Computed values

A Zn atom (bonded to 4 O; 2.86 Å from the defect) at an O vacancy holding two H (charge 0; as two H on metals; the missing O was bonded to 1 In and 3 Zn; nearest metals Zn at 1.8 Å, In at 1.9 Å, Zn at 2.0 Å, Zn at 3.2 Å and Zn at 3.2 Å) in amorphous InGaZnO4 of low density (4.75 g/cm³) was studied in DFT (r2SCAN) (remark: not checked against measurements; a learned potential made the glass; includes a lasting rearrangement of the glass; with the core hole its sign may differ), where its initial-state Zn 1s core-level binding energy shift relative to the Zn average in the defect-free film equals -0.40 eV and its initial-state Zn 1s core-level binding energy shift relative to the same atom in the defect-free structure equals -0.13 eV.